Calculated properties

formula & symmetry & system & functional & remark & result \\
\hline
B2 ScRu & Pm-3m & +1.5% biaxial strain in the (001) plane & CHGNet 0.3.0 (machine-learned potential) & - & strain energy per atom 2.955 meV per atom; mean in-plane stress σ∥ (positive = tensile) 1.901 GPa \\
ZrNiGe₂ & Immm, #71 & - & PBEsol & doubtful: it includes the strain energy of another functional's geometry & E_f -0.34 eV atom⁻¹ \\
ordered Sn₀.₂₅Ge₀.₇₅Se & Pm, #6 & - & GLLB-SC & - & directionally averaged hole effective mass (harmonic mean) 0.401 m₀ \\
AgCrHfS₄ & P2/m, #10 & +1.6% uniaxial strain parallel to [100] & HSE03 & - & calculated band-gap energy 1.04 eV \\